DFT results

NbO(PO4) (P4/n), holes
functional: HSE06 with spin–orbit coupling
Seebeck coefficient at 600 K (doping 1e+18 per cm³): 818 μV/K
Seebeck coefficient at 600 K (doping 1e+19 per cm³): 619 μV/K
Seebeck coefficient at 600 K (doping 1e+20 per cm³): 421 μV/K
Seebeck coefficient at 600 K (doping 1e+21 per cm³): 226 μV/K

ordered In$_{0.25}$Al$_{0.75}$BO$_{3}$ (R32, no. 155), electrons in the conduction band
functional: HSE06 with spin–orbit coupling
Seebeck coefficient at 600 K (doping 1e+18 per cm³): -511 μV/K
Seebeck coefficient at 600 K (doping 1e+19 per cm³): -315 μV/K
Seebeck coefficient at 600 K (doping 1e+20 per cm³): -137 μV/K

Li$_{4}$MoO$_{5}$ (P$\bar{1}$, no. 2), p-type carriers
functional: r²SCAN with spin–orbit coupling
Seebeck coefficient at 600 K (doping 1e+18 per cm³): 806 μV/K
Seebeck coefficient at 600 K (doping 1e+19 per cm³): 607 μV/K
Seebeck coefficient at 600 K (doping 1e+20 per cm³): 409 μV/K
Seebeck coefficient at 600 K (doping 1e+21 per cm³): 211 μV/K

Bi$_{2}$ClDyO$_{4}$ (P4/mmm, no. 123), electrons in the conduction band
functional: r²SCAN with spin–orbit coupling
Seebeck coefficient at 600 K (doping 1e+18 per cm³): -439 μV/K
Seebeck coefficient at 600 K (doping 1e+19 per cm³): -246 μV/K
Seebeck coefficient at 600 K (doping 1e+20 per cm³): -90 μV/K

CNa$_{2}$S$_{3}$ (C2/c, no. 15), electrons in the conduction band
functional: HSE06 with spin–orbit coupling
Seebeck coefficient at 600 K (doping 1e+18 per cm³): -637 μV/K
Seebeck coefficient at 600 K (doping 1e+19 per cm³): -439 μV/K
Seebeck coefficient at 600 K (doping 1e+20 per cm³): -245 μV/K
Seebeck coefficient at 600 K (doping 1e+21 per cm³): -82 μV/K

LiTcO$_{4}$·3H$_{2}$O (P6$_{3}$mc, no. 186), electrons in the conduction band
functional: r²SCAN with spin–orbit coupling
remark: The electrons are so heavy that they may hop rather than move in bands, which the calculation assumes
Seebeck coefficient at 600 K (doping 1e+18 per cm³): -905 μV/K
Seebeck coefficient at 600 K (doping 1e+19 per cm³): -706 μV/K
Seebeck coefficient at 600 K (doping 1e+20 per cm³): -508 μV/K
Seebeck coefficient at 600 K (doping 1e+21 per cm³): -307 μV/K

MgTe$_{4}$Y$_{2}$ (C2/m, no. 12), electrons in the conduction band
functional: r²SCAN with spin–orbit coupling
remark: The undoped crystal's own electrons and holes change the coefficient by 10 μV/K or more up to 10¹⁸ per cm³ at 900 K, and the second set's often at heavier doping and lower temperature too. Those values hang on the gap, and on giving electrons and holes the same relaxation time. r2SCAN usually makes a gap too narrow. HSE06 gives these bands a gap of 1.25 eV
Seebeck coefficient at 600 K (doping 1e+18 per cm³): -678 μV/K
Seebeck coefficient at 600 K (doping 1e+19 per cm³): -480 μV/K
Seebeck coefficient at 600 K (doping 1e+20 per cm³): -286 μV/K
Seebeck coefficient at 600 K (doping 1e+21 per cm³): -110 μV/K

ordered Mg$_{0.25}$Cd$_{0.25}$Zn$_{0.5}$Te (I$\bar{4}$2m, no. 121), electrons in the conduction band
functional: r²SCAN with spin–orbit coupling
Seebeck coefficient at 600 K (doping 1e+18 per cm³): -337 μV/K
Seebeck coefficient at 600 K (doping 1e+19 per cm³): -161 μV/K
Seebeck coefficient at 600 K (doping 1e+20 per cm³): -89 μV/K